DD-RSH-CAM predicts that α-rhombohedral B (P = 10 GPa) has a calculated band gap of 1.9 eV. Experimentally, B (β-rhombohedral, R-3m) at ambient pressure has a band gap of 1.45 eV (indirect interband, 10B enriched, extrapolated to 0 K). r2SCAN+D3(BJ) gives Bi$_{3}$SbSe$_{2}$Te$_{4}$ (R3m) a calculated band gap of 0.7 eV. r2SCAN+SOC gives Ta2CrFe (Fm-3m) a calculated band gap of 0.0 eV. HSE06 hybrid DFT gives V$_{6}$Pb$_{2}$BaO$_{18}$ (C2) a calculated band gap of 4.1 eV. vdW-DF-cx predicts that Bi$_{4}$AgAu (P4/mmm) has a calculated band gap of 0.0 eV. DFT-LDA predicts that TiMgN$_{2}$ (Pmmn) has a calculated band gap of 0.6 eV. HISS gives Au5Se (P-62m) a calculated band gap of 0.0 eV. DFT-LDA predicts that RhFe$_{2}$Cr (I4/mmm) (remark: doubtful) has a calculated band gap of 0.0 eV. HSE12s predicts that Zr$_{2}$Ge (P4/nmm) has a calculated band gap of 0.0 eV. HISS gives CsCl-type RhIn (Pm-3m) (+1.6% biaxial strain in the (110) plane, other dimensions held) a calculated band gap of 0.0 eV. BEEF-vdW gives Al$_{4}$Ir$_{5}$RuMo$_{2}$ (I4/mmm) (-1.6% strain applied along the [100] axis) a calculated band gap of 0.0 eV. HISS predicts that AuK$_{4}$I$_{2}$Cl (P2/m) has a calculated band gap of 3.8 eV. r2SCAN-L predicts that ZnCuPd (I4mm) (lattice parameters set to PdAuZn values) has a calculated band gap of 0.0 eV. GW (G₀W₀@HSE06) gives InKCl$_{3}$ (R3) (+1% (0001) biaxial strain, out-of-plane dimension fixed) a calculated band gap of 4.7 eV. r2SCAN meta-GGA predicts that Na$_{2}$GeBr$_{3}$Cl (Amm2) has a calculated band gap of 3.0 eV. HISS gives ordered In$_{0.5}$Ga$_{0.5}$As$_{0.25}$Sb$_{0.75}$ (Pm) a calculated band gap of 0.3 eV.